Calculated properties

Compound; System; Functional; Remark; Result
vacancy-compensated Mg-doped Pca2₁ HfO2, Mg on 3.12% of cation sites and vacancies on 1.56% of O sites; coherent with the (001) plane of the polar phase at 0% biaxial strain, in its own most stable orientation, one SQS supercell (Hf31MgO63); r²SCAN+rVV10; -; "effective coordination number of Mg 5.6; mean bond length of Mg 2.106 Å; effective coordination number of Hf 6.7; mean bond length of Hf 2.128 Å; effective coordination number of O 3.4; mean bond length of O 2.127 Å"
Mg-doped monoclinic ZrO2 (P21/c) with Mg on 3.12% of cation sites and charge-compensating vacancies on 1.56% of O sites; coherent with the (111) plane of the polar phase at 0% biaxial strain, in its own most stable orientation, one SQS supercell (Zr31MgO63); r²SCAN+rVV10; the monoclinic phase is strongly distorted; "effective coordination number of Mg 4.8; mean bond length of Mg 2.084 Å; effective coordination number of Zr 6.2; mean bond length of Zr 2.131 Å; effective coordination number of O 3.2; mean bond length of O 2.132 Å"